GdPdCd4 (space group Cmcm) was studied in PBE+U, where its highest spin moment of any atom equals 6.960 μ_B. Within r2SCAN, calcium carbonate (space group Pnma, orthorhombic) (+0.8% biaxial strain in the (001) plane) is found to have a largest O–ligand distance in the first coordination shell of 1.296 Å and an out-of-plane strain ε⊥ for the (001) orientation of -1.245 %.